First-principles data

When SrMgVP2O8 (space group P-1) (T/K = 600) is calculated with r2SCAN+U, the grain-interior phonon thermal conductivity parallel to a at 100 nm grain size is 1.7 W/(m K), the grain-interior phonon thermal conductivity parallel to b at 100 nm grain size is 1.3 W/(m K) and the c-axis lattice thermal conductivity of a single 100 nm grain is 1.3 W/(m K).